BaSeBr in #71 was studied in DFT-PBEsol, where its Voigt–Reuss–Hill shear modulus equals 5.90 GPa, its isotropic Young's modulus in the Voigt–Reuss–Hill (VRH) scheme equals 16.37 GPa, its polycrystalline Poisson's ratio ν (Hill average) equals 0.389, its longitudinal sound velocity v_l (polycrystalline) equals 2.633 km s⁻¹ and its S-wave velocity of the polycrystalline material equals 1.124 km s⁻¹. V2AuC in R-3m was studied in PET-OMat-S (machine-learned potential), where its Voigt–Reuss–Hill shear modulus equals 83.37 GPa, its isotropic Young's modulus in the Voigt–Reuss–Hill (VRH) scheme equals 215.8 GPa, its elastic stiffness constant C11 equals 298.0 GPa, its elastic stiffness constant C12 equals 95.06 GPa, its elastic stiffness constant C13 equals 122.5 GPa and its elastic stiffness constant C33 equals 295.8 GPa. HgLi2GeTe4 in #121 was studied in SevenNet-0 (machine-learned potential), where its Voigt–Reuss–Hill shear modulus equals 7.42 GPa, its isotropic Young's modulus in the Voigt–Reuss–Hill (VRH) scheme equals 20.09 GPa, its elastic stiffness constant C11 equals 34.15 GPa, its elastic stiffness constant C12 equals 24.31 GPa, its elastic stiffness constant C13 equals 17.77 GPa and its elastic stiffness constant C33 equals 24.86 GPa. Within MACE-MPA-0 (machine-learned potential), Bi2Pd8PtNi in #12 is found to have a Voigt–Reuss–Hill shear modulus of 32.47 GPa, an isotropic Young's modulus in the Voigt–Reuss–Hill (VRH) scheme of 90.65 GPa, a frequency of the highest optical mode at Γ in the computed cell of 184.6 cm⁻¹, a ΔE_mix vs. C2/m PtPd4Bi and C2/m NiPd4Bi of -0.522 meV atom⁻¹, a polycrystalline Poisson's ratio ν (Hill average) of 0.396 and a longitudinal sound velocity v_l (polycrystalline) of 3.844 km s⁻¹.